[rev-vdW-DF2] clean 2×1-reconstructed Si(001) surface, band of the As-H stretch of AsH2 bonded to Si (the lower in wavenumber of 2 such; one mode per cell) at the reacting site after the step AsH3(g) → AsH2* + H* (at neighbouring atoms of two dimers in one row (bare Si and bare Ge)), 2.4 nm² surface cell (remark: the product may have lower forms): harmonic wavenumber = 2018 cm-1
[CCSD(T)//ωB97X-D3(BJ)] the gas-phase ion-pair formation e⁻ + Hf(NMe2)2 → Hf(NMe2)⁺ + NMe2⁻ + e⁻ (remark: not checked against measurements; spin-contaminated): thermochemical threshold energy at 0 K = 9.48 eV
[optB88-vdW//r2SCAN+rVV10] bare Ru(0001), reaction [C5H6O2]H* + Ru(EtCp)2 → [C5H6O2]Ru(EtCp)* + EtCpH (Ru(EtCp)2 = bis(ethylcyclopentadienyl)ruthenium) at a full inhibitor layer of acetylacetone (enol) (bound by Hacac → C5H7O2* + ½ H2; 2.5 per nm²), less one molecule per cell,, 1.57 nm² cell (remark: not checked against measurements): reaction energy (from the separated reactants to the adsorbed products) = -0.01 eV, reaction energy (from the separated reactants to the separated products) = -0.28 eV
[ωB97M-V//ωB97X-D3(BJ)] the gas-phase ion-pair formation e⁻ + LuCl3 → LuCl2⁺ + Cl⁻ + e⁻ (remark: not checked against measurements): thermochemical threshold energy at 0 K = 8.59 eV
[ωB97M-V//ωB97X-D3(BJ)] the gas-phase ion-pair formation e⁻ + TiClBr3 → TiBr3⁺ + Cl⁻ + e⁻ (remark: not checked against measurements): thermochemical threshold energy at 0 K = 8.96 eV
[optB88-vdW//rev-vdW-DF2] elementary step PH3* + * → PH2* + H* on Mo3Si(110) with Si termination (remark: not checked against measurements): reaction energy (each species adsorbed separately) = 0.27 eV
[CCSD(T)//PBE0-D3(BJ)] gas-phase reaction [Ga(NH2)3]2 → 2 Ga(NH2)3 (remark: not checked against measurements): dissociation enthalpy at 298 K = 164.2 kJ/mol
[HSE06 on r2SCAN geometries] amorphous InGaZnO4 generated with a cooling rate of 270 K/ps, O atom (neighbours Ga at 1.85 Å (which has 4 O), In at 2.11 Å (5 O), In at 2.13 Å (5 O); 2.42 Å from the defect) at an O vacancy (charge +2; the missing O was bonded to 1 In, 1 Ga and 2 Zn; nearest metals Ga at 2.2 Å, In at 2.4 Å, Zn at 2.7 Å, Zn at 2.9 Å and Ga at 3.3 Å) (remark: such values missed their lab check; a learned potential made the glass): quadrupole coupling C_Q of ¹⁷O = 6.75 MHz, field-gradient asymmetry η = 0.37